First-principles data

Calculations on CsGeClBr2 (P4mm) with DFT (PBEsol) yield a direction-averaged hole mass mh (harmonic mean) of 0.059 m0.
Calculations on caesium tin iodide (R3m) with DFT (PBEsol) (remark: doubtful: the k-mesh, or the interpolation on it, may be too coarse) yield a direction-averaged hole mass mh (harmonic mean) of 0.065 m0.